Computed values

NaH2BS3O12 [C2] was studied in r2SCAN+rVV10, where its mass per unit volume equals 1.98 g/cm³, its E_hull (compound itself excluded from the hull) equals 39 meV atom⁻¹ and its crystal binding energy relative to isolated atoms equals 4.48 eV/atom.